Simulation summary

Crystal, Space group, System, Theory, Remark, Result, measured
Ru2CuAl, P4mm, at the lattice parameters of Ag2CuAl, PBEsol, -, (ρλ)_ab 28.82 10⁻¹⁶ Ω m²; (ρλ)_c 70.93 10⁻¹⁶ Ω m², -
NiMoF6, R-3, -, r2SCAN+rVV10, -, magnetization M 0.00 μB per atom, -
rutile VO2, -, at 4.5 gigapascals, AM05, -, magnetization M 0.32 μB per atom, -
ordered Sn0.2Ge0.8Se0.8Te0.2, R3m, under biaxial strain of -0.75% in the (0001) plane, PBEsol, -, E(ε) − E(0) 0.824 meV/atom; average in-plane stress (tensile positive) -0.746 GPa, -
NbTiMo2, Imm2, -, r2SCAN+SOC, -, calculated energy band gap 0.00 eV, -
AlInGa4P4Sb2, P1, -, vdW-DF-C09, -, calculated energy band gap 0.70 eV, -
Pt, Fm-3m, uniaxial strain ε = +3% along [111], PBEsol, doubtful, room-temperature resistivity 8.5 micro-ohm cm, unstrained Pt (Fm-3m): resistivity = 10.6 μΩ cm (wire)
Pb2CdSnSe4, R3m, uniaxial strain ε = -1.6% along [0001], HSE06, -, calculated E_g (direct) 0.611 eV; E(ε) − E(0) 1.142 meV/atom; uniaxial stress (tension positive) -0.822 GPa, -
ordered MgGe0.5Si0.5As2, I-4, -, r2SCAN, -, lowest optical-branch frequency at the BZ center (negative for an imaginary mode) 81.31 1/cm; average ε_∞ 9.356; n_∞ (orientational average) 3.059, -
AgCuIn, I4mm, under biaxial strain of -4.5% in the (100) plane, r2SCAN+SOC, -, density of states within about 0.2 eV of the Fermi energy 0.238 states/eV per atom; mean Fermi speed 12.22 10⁵ m/s; E(ε) − E(0) 3.629 meV/atom; average in-plane stress (tensile positive) -0.911 GPa, -
InAl3N3P, Amm2, -, vdW-DF2, -, formation enthalpy -0.68 eV per atom, -
ZrMoSe4, C2/m, -, r2SCAN+rVV10, -, lowest optical-branch frequency at the BZ center (negative for an imaginary mode) 76.02 1/cm, -
AlTe, R3m, at 8 gigapascals, r2SCAN+D3(BJ), -, mean atomic volume 26.1 Å3/atom, -
In4Al2AsSb5, P3m1, -, r2SCAN, without LO-TO splitting, ω_max(Γ) 318 1/cm, -
Hf2Zr2C, P-3m1, -, PBEsol, -, bulk modulus B 122 GPa, -
ScAl5N6, P3m1, +1.5% biaxial strain in the (0001) plane, PBEsol, without LO-TO splitting, ω_max(Γ) 815 1/cm, -
NiTaF6, Fm-3m, -, PBEsol, -, magnetization M 0.13 μB per atom, -
Ta3Ru, Fm-3m, at the lattice parameters of Ta3Nb, AM05+SOC, -, density of states within about 0.2 eV of the Fermi energy 0.612 states/eV per atom; mean Fermi speed 4.724 10⁵ m/s, -
TiTaCr4, F-43m, under biaxial strain of -1% in the (110) plane, HSE06, -, mean atomic volume 13.1 Å3/atom, -
Sr2OPo, P4/nmm, +1.5% [001]/[110] shear strain, r2SCAN+D3(BJ), -, calculated energy band gap 2.25 eV, -
AlB2-type CrB2, P6/mmm, +2.25% shear strain between [1-100] and [11-20], PBEsol, -, magnetization M 0.19 μB per atom, -
W2MnCr3, Amm2, -, MACE-MPA-0 (machine-learned potential), -, lowest optical-branch frequency at the BZ center (negative for an imaginary mode) 115.2 1/cm, -
MgSc2Rh, P4mm, at 6 GPa, r2SCAN, -, lowest optical-branch frequency at the BZ center (negative for an imaginary mode) 144.2 1/cm, -
LiIrTe2, P63/mmc, -, r2SCAN, -, ρ_calc 7.715 g/cm3; mean nearest-neighbour distance 2.803 Å; a 4.000 Å; lattice constant c 14.11 Å; average Li-site bond length (6 nearest neighbors) 3.166 Å, -